Simulation summary

With rev-vdW-DF2, we obtain for Mo(HF)(NH)F adsorbed on Mo/N-terminated β-Mo2N(001) (remark: some starts fell apart, so it may be short-lived) a nearest-neighbour distance from adsorbate Mo to surface Mo of 2.65 angstrom, a shortest adsorbate-to-substrate F–Mo bond distance of 2.20 angstrom, a shortest adsorbate-to-substrate N–Mo bond distance of 2.05 angstrom, a longest Mo-F bond length in the adsorbate of 2.42 angstrom, an intra-adsorbate F–H bond length of 0.95 angstrom and an intra-adsorbate Mo–N bond length of 1.86 angstrom. Calculations on MoO(OH)_ads on molybdenum (110) with rev-vdW-DF2 yield a nearest-neighbour distance from adsorbate Mo to surface Mo of 2.40 angstrom, a shortest adsorbate-to-substrate O–Mo bond distance of 2.09 angstrom, a longest Mo-O bond length in the adsorbate of 2.13 angstrom and an intra-adsorbate O–H bond length of 0.97 angstrom. With rev-vdW-DF2, we obtain for Mo(CO)2 adsorbed on Si-terminated Mo3Si(110) a nearest-neighbour distance from adsorbate Mo to surface Mo of 2.54 angstrom, a shortest adsorbate-to-substrate Mo–Si bond distance of 2.60 angstrom, a longest Mo-C bond length in the adsorbate of 2.02 angstrom and an intra-adsorbate C–O bond length of 1.16 angstrom. With rev-vdW-DF2, we obtain for Mo(CO)6 adsorbed on the Mo-precovered (19.4 nm⁻²), Si-terminated (112) surface of tetragonal MoSi2 (supercell area of 1.65 nm²) (remark: an adsorbed state may be short-lived) a nearest-neighbour distance from adsorbate Mo to surface Mo of 2.83 angstrom, a shortest adsorbate-to-substrate C–Mo bond distance of 2.03 angstrom, a shortest adsorbate-to-substrate O–Mo bond distance of 2.03 angstrom, a longest Mo-C bond length in the adsorbate of 2.41 angstrom and a longest C-O bond length in the adsorbate of 1.40 angstrom.